Calculated properties

Compound; System; Method; Result
fluorinated α-Al₂O₃(0001) with 5.1 singly coordinated and 5.1 bridging F per nm²; recoil ejection of AlF from the surface, outward-normal kick to the whole AlF group incl. shared ligands, 5 Al-O and 2 F-Al bonds to the surface, Al 3.24 Å below the highest atom, 1.37 nm² cell, 0 K, one trajectory, 33.07 eV recoil, departing fragment = kicked atoms plus ligands that stayed on them, minus any that broke away; r2SCAN molecular dynamics; "rise of the departing fragment (at 124.87 fs) 6.53 Å; rise of the departing fragment (at 152.17 fs) 7.02 Å"
initially clean Al(111) with 4.8 Br atoms added per nm²; recoil ejection of Br from the surface, kick along the outward normal to the Br atom, which has 1 Br-Al bond to the surface and is outermost, 0.83 nm² cell at 0 K, one trajectory after a recoil of 3.912 eV, the departing fragment being the kicked atoms with any ligands that hung on them, less any that have broken away; r2SCAN molecular dynamics; "rise of the departing fragment (at 194 fs) 3.53 Å; rise of the departing fragment (at 271.92 fs) 4.02 Å"
hydroxylated monoclinic HfO2(-111), with 2.3 terminal OH and 2.3 bridging OH per nm², then modified (OH replaced by F: 3.1 per nm²); recoil ejection of Hf from the surface, kick along the outward normal to the Hf atom, which has 6 Hf-O and 1 Hf-F bonds to the surface and lies 2.01 Å below the highest atom, 1.31 nm² cell at 0 K, one trajectory after a recoil of 24.01 eV, the departing fragment being the kicked atoms with any ligands that hung on them, less any that have broken away; r2SCAN molecular dynamics; "rise of the departing fragment (at 124.3 fs) 3.50 Å; rise of the departing fragment (at 163.87 fs) 4.02 Å; rise of the departing fragment (at 193.87 fs) 4.50 Å; rise of the departing fragment (at 225.98 fs) 5.01 Å"